Calculated properties

| crystal | system | theory | remark | result |
|---|---|---|---|---|
| surface step RuF5* + H* → RuF4* + HF* on the Al-terminated RuAl(100) surface carrying 14.9 preadsorbed H per nm² | 1.07 nm² surface supercell | harmonic transition-state theory on r²SCAN+rVV10//rev-vdW-DF2 | the same calculation in rev-vdW-DF2 missed its lab check on clean surfaces' barriers; the layer rearranges into a higher form than its reference, and a lower one may exist; only an estimate, as no saddle converged; may be too fast, as any rise to the separated fragments isn't counted | log10 of the forward rate constant in s⁻¹ at 200 °C, per site at unit coverages -21.0; log10 of the forward rate constant in s⁻¹ at 300 °C, per site at unit coverages -14.9; log10 of the forward rate constant in s⁻¹ at 400 °C, per site at unit coverages -10.7 |
| elementary step SiH3N(CH3)2* → N(CH3)2* + SiH3* over Mo/Si-terminated MoSi2(110) (tetragonal phase) | - | harmonic transition-state theory on optB88-vdW//rev-vdW-DF2 | the same calculation in rev-vdW-DF2 missed its lab check on barriers | lg(k_fwd/s⁻¹) at 200 °C 5.0; lg(k_fwd/s⁻¹) at 300 °C 6.3; lg(k_fwd/s⁻¹) at 400 °C 7.2; log10 of the reverse rate constant in s⁻¹ at 300 °C, per site at unit coverages 6.5; log10 of the reaction probability per incident gas molecule at 300 °C 0.0 |
| Hf(NH3)Cl2* → Hf(HCl)(NH2)Cl* on Hf/N-terminated HfN(100) | - | harmonic transition-state theory on RPBE//rev-vdW-DF2 | only an estimate, as no saddle converged | lg(k_fwd/s⁻¹) at 200 °C -3.0; lg(k_fwd/s⁻¹) at 300 °C -0.2; lg(k_fwd/s⁻¹) at 400 °C 1.8; log10(k_rev/s⁻¹) at 300 °C 12.2 |
| reaction Ir(hfac)(CO)2* → Ir(CF3C(O)CC(CF3)O)(CO)2* + H* on Ir(100) | hfac: hexafluoroacetylacetonate | harmonic transition-state theory on optB88-vdW//rev-vdW-DF2 | the same calculation in rev-vdW-DF2 missed its lab check on barriers; it probably has a faster way to split | lg(k_fwd/s⁻¹) at 200 °C 6.4; lg(k_fwd/s⁻¹) at 300 °C 7.5; lg(k_fwd/s⁻¹) at 400 °C 8.3; log10 of the reverse rate constant in s⁻¹ at 300 °C, per site at unit coverages 3.7; log10 of the reaction probability per incident gas molecule at 300 °C 0.0 |
| surface reaction Al(CH2CHCH2)(C2H5)_ads → Al(CH2CHCH2)_ads + C2H5_ads on NiAl(100), Al termination | - | harmonic transition-state theory on RPBE//rev-vdW-DF2 | the barrier may be far too high, as the path may not begin at the reactant's lowest pose | lg(k_fwd/s⁻¹) at 200 °C -1.1; lg(k_fwd/s⁻¹) at 300 °C 1.2; lg(k_fwd/s⁻¹) at 400 °C 2.8; log10 of the reverse rate constant in s⁻¹ at 300 °C, per site at unit coverages 1.8 |
| elementary step CH2C(O)O* + * → CHC(O)O* + H* on Pt(111) | - | harmonic transition-state theory on RPBE//rev-vdW-DF2 | - | lg(k_fwd/s⁻¹) at 200 °C 9.9; lg(k_fwd/s⁻¹) at 300 °C 10.5; lg(k_fwd/s⁻¹) at 400 °C 11.0; log10 of the reverse rate constant in s⁻¹ at 300 °C, per site at unit coverages 7.2 |
| the reaction Mo(NH)I* → Mo(HI)N* on Mo/N-terminated β-Mo2N(001) | - | harmonic transition-state theory on RPBE//rev-vdW-DF2 | the program warned about an electronic state; a lower path, on which other bonds change too, may exist | lg(k_fwd/s⁻¹) at 200 °C -17.3; lg(k_fwd/s⁻¹) at 300 °C -12.0; lg(k_fwd/s⁻¹) at 400 °C -8.2 |
| reaction AlCpCl2* → AlCpCl* + Cl* on Al-terminated Ni2Al3(10-11) | - | harmonic transition-state theory on rev-vdW-DF2 | this method missed its lab check on barriers | lg(k_fwd/s⁻¹) at 200 °C 8.2; lg(k_fwd/s⁻¹) at 300 °C 8.7; lg(k_fwd/s⁻¹) at 400 °C 9.1; log10 of the reverse rate constant in s⁻¹ at 300 °C, per site at unit coverages 8.6; log10 of the reaction probability per incident gas molecule at 300 °C 0.0 |
| the reaction Ru(acac)3* → Ru(acac)2* + acac* on Ru(0001) precovered with 5.7 CO per nm² | 1.59 nm² cell, acac: acetylacetonate | harmonic transition-state theory on RPBE//rev-vdW-DF2 | the path may rise further; only an estimate, as no saddle converged; may be too fast, as any rise to the separated fragments isn't counted; the reactant is unbound in this method, so this means little | lg(k_fwd/s⁻¹) at 200 °C -6.9; lg(k_fwd/s⁻¹) at 300 °C -3.5; lg(k_fwd/s⁻¹) at 400 °C -1.1 |
| AlCl3* → AlCl2* + Cl* on F-precovered, Al-terminated Al3Ti(110) (15.0 F/nm²) | 1.4 nm² surface supercell | harmonic transition-state theory on RPBE//rev-vdW-DF2 | the surface itself rearranges; the layer rearranges into a lower form than its reference; an adsorbed state may be short-lived; the saddle has no imaginary mode on a rigid slab; counts from the reactant's rearranged layer; may include a further rebuilding of the surface; may be too fast, as any rise to the separated fragments isn't counted | lg(k_fwd/s⁻¹) at 200 °C 6.7; lg(k_fwd/s⁻¹) at 300 °C 7.6; lg(k_fwd/s⁻¹) at 400 °C 8.3 |
| reaction TiBr* → Ti* + Br* on Si/Ti-terminated C54-TiSi2(131) (axes a < b < c) | - | harmonic transition-state theory on r²SCAN+rVV10//rev-vdW-DF2 | the same calculation in rev-vdW-DF2 missed its lab check on barriers | lg(k_fwd/s⁻¹) at 200 °C 3.9; lg(k_fwd/s⁻¹) at 300 °C 5.3; lg(k_fwd/s⁻¹) at 400 °C 6.4; log10 of the reverse rate constant in s⁻¹ at 300 °C, per site at unit coverages 11.5 |
| Si3H8* → SiH3SiH2* + SiH3* on Si/Ti-terminated Ti5Si3(0001) | - | harmonic transition-state theory on RPBE//rev-vdW-DF2 | the program warned about an electronic state; it probably has a faster way to split; no saddle, as the path falls straight to the products | lg(k_fwd/s⁻¹) at 200 °C 9.6; lg(k_fwd/s⁻¹) at 300 °C 9.9; lg(k_fwd/s⁻¹) at 400 °C 10.2; log10 of the reverse rate constant in s⁻¹ at 300 °C, per site at unit coverages -3.6; log10 of the reaction probability per incident gas molecule at 300 °C 0.0 |
| SiHCl3* → SiCl3* + H* on Br-precovered, Si-terminated Mo3Si(110) (7.4 Br/nm²) | 1.35 nm² surface supercell | harmonic transition-state theory on r²SCAN+rVV10//rev-vdW-DF2 | the same calculation in rev-vdW-DF2 missed its lab check on clean surfaces' barriers; the layer rearranges into a higher form than its reference, and a lower one may exist; DFT didn't follow the whole path; may be too fast, as any rise to the separated fragments isn't counted | lg(k_fwd/s⁻¹) at 200 °C -2.6; lg(k_fwd/s⁻¹) at 300 °C -0.1; lg(k_fwd/s⁻¹) at 400 °C 1.6; log10 of the probability of reaction per impinging gas molecule at 300 °C, provided the layer does not block it -13.5 |
| reaction Mo(CH2CHCH2)Cp(CO)2* → Mo(CH2CCH2)Cp(CO)2* + H* on Mo(321) | - | harmonic transition-state theory on RPBE//rev-vdW-DF2 | an adsorbate's ring lies on the surface, and has nearly left its metal; the barrier may be too low, as DFT didn't follow the whole path; the barrier may be far too high, as the path may not begin at the reactant's lowest pose | lg(k_fwd/s⁻¹) at 200 °C 12.5; lg(k_fwd/s⁻¹) at 300 °C 12.6; lg(k_fwd/s⁻¹) at 400 °C 12.7 |
| bond scission in Co(CO)3(NO)* to give Co(CO)2(NO)* and CO* on Si-terminated CoSi2(111) with a pre-existing Cl adlayer of 8.1 atoms per nm² | 1.12 nm² surface supercell | harmonic transition-state theory on r²SCAN+rVV10//rev-vdW-DF2 | the same calculation in rev-vdW-DF2 missed its lab check on clean surfaces' barriers; the surface itself rearranges; may be too fast, as any rise to the separated fragments isn't counted | lg(k_fwd/s⁻¹) at 200 °C -3.4; lg(k_fwd/s⁻¹) at 300 °C -0.3; lg(k_fwd/s⁻¹) at 400 °C 1.9; log10 of the probability of reaction per impinging gas molecule at 300 °C, provided the layer does not block it -14.3 |
| the reaction Rh(cod)(Cp)* → Rh(Cp)* + cod* on Rh(111) precovered with 10.2 H per nm² | 1.57 nm² cell, cod: 1,5-cyclooctadiene | harmonic transition-state theory on RPBE//rev-vdW-DF2 | DFT didn't follow the whole path; may be too fast, as any rise to the separated fragments isn't counted; the reactant is unbound in this method, so this means little | lg(k_fwd/s⁻¹) at 200 °C -6.1; lg(k_fwd/s⁻¹) at 300 °C -2.6; lg(k_fwd/s⁻¹) at 400 °C -0.2 |
| the reaction CH2CCH2O* → CH2CCH2* + O* on Co(0001) | - | harmonic transition-state theory on r²SCAN+rVV10//rev-vdW-DF2 | the same calculation in rev-vdW-DF2 missed its lab check on barriers | lg(k_fwd/s⁻¹) at 200 °C 8.2; lg(k_fwd/s⁻¹) at 300 °C 9.0; lg(k_fwd/s⁻¹) at 400 °C 9.6 |
| reaction C2H4* → 2 CH2* on Al/Cu-terminated η2-CuAl(001) (axes b < c < a) | - | harmonic transition-state theory on RPBE//rev-vdW-DF2 | a much lower path may exist | lg(k_fwd/s⁻¹) at 200 °C -11.7; lg(k_fwd/s⁻¹) at 300 °C -7.3; lg(k_fwd/s⁻¹) at 400 °C -4.3; log10 of the reverse rate constant in s⁻¹ at 300 °C, per site at unit coverages -4.7; log10 of the reaction probability per incident gas molecule at 300 °C -17.3 |
| reaction CO2* → CO* + O* on Ni/Si-terminated NiSi(111) precovered with 8.6 CO per nm² | 1.16 nm² surface supercell | harmonic transition-state theory on r²SCAN+rVV10//rev-vdW-DF2 | the same calculation in rev-vdW-DF2 missed its lab check on clean surfaces' barriers; the layer rearranges into a higher form than its reference, and a lower one may exist | lg(k_fwd/s⁻¹) at 200 °C 8.0; lg(k_fwd/s⁻¹) at 300 °C 8.8; lg(k_fwd/s⁻¹) at 400 °C 9.5 |
| Al(C2H5)3* + ZrF4* → Al(C2H5)3F* + ZrF3* on the Al-terminated (110) surface of D0₂₃ ZrAl3 | - | harmonic transition-state theory on optB88-vdW//rev-vdW-DF2 | the same calculation in rev-vdW-DF2 missed its lab check on barriers; the barrier may be too low, as DFT didn't follow the whole path | log10 of the forward rate constant in s⁻¹ at 200 °C, per site at unit coverages -0.2; log10 of the forward rate constant in s⁻¹ at 300 °C, per site at unit coverages 2.4; log10 of the forward rate constant in s⁻¹ at 400 °C, per site at unit coverages 4.3; log10 of the reverse rate constant in s⁻¹ at 300 °C, per site at unit coverages 5.9 |
| the reaction SiH3Cl* → SiH3* + Cl* on Si-terminated NbSi2(10-12) precovered with 13.7 Si per nm² | 1.53 nm² cell | harmonic transition-state theory on optB88-vdW//rev-vdW-DF2 | the same calculation in rev-vdW-DF2 missed its lab check on clean surfaces' barriers; the layer has a lower arrangement that the search missed | lg(k_fwd/s⁻¹) at 200 °C 5.6; lg(k_fwd/s⁻¹) at 300 °C 6.7; lg(k_fwd/s⁻¹) at 400 °C 7.5; log10 of the reaction probability per incident gas molecule at 300 °C -4.4 |
| H loss from C2H5* to give C2H4* and H* on the Si-terminated (210) facet of HfSi (axis convention b < c < a) | - | harmonic transition-state theory on optB88-vdW//rev-vdW-DF2 | the same calculation in rev-vdW-DF2 missed its lab check on barriers | lg(k_fwd/s⁻¹) at 200 °C 9.7; lg(k_fwd/s⁻¹) at 300 °C 10.3; lg(k_fwd/s⁻¹) at 400 °C 10.8; log10 of the reverse rate constant in s⁻¹ at 300 °C, per site at unit coverages 9.7 |
| reaction SiH2Cl2* → SiHCl2* + H* on Si-terminated MnP-type RhSi(011) (axes b < a < c) precovered with 4.4 PF3 per nm² | 1.58 nm² surface supercell | harmonic transition-state theory on r²SCAN+rVV10//rev-vdW-DF2 | the same calculation in rev-vdW-DF2 missed its lab check on clean surfaces' barriers | lg(k_fwd/s⁻¹) at 200 °C 9.1; lg(k_fwd/s⁻¹) at 300 °C 9.4; lg(k_fwd/s⁻¹) at 400 °C 9.6; log10 of the reverse rate constant in s⁻¹ at 300 °C, per site at unit coverages 7.4; log10 of the probability of reaction per impinging gas molecule at 300 °C, provided the layer does not block it -3.7 |
| SiH3SiH2* ⟶ SiH3* + SiH2* on Ru/Si-terminated RuSi(110) with the CsCl structure and an Si areal density of 8.2 per nm² | 0.97 nm² surface supercell | harmonic transition-state theory on rev-vdW-DF2 | this method missed its lab check on clean surfaces' barriers; the surface itself rearranges; an adsorbed state may be short-lived | lg(k_fwd/s⁻¹) at 200 °C 9.6; lg(k_fwd/s⁻¹) at 300 °C 9.8; lg(k_fwd/s⁻¹) at 400 °C 10.0 |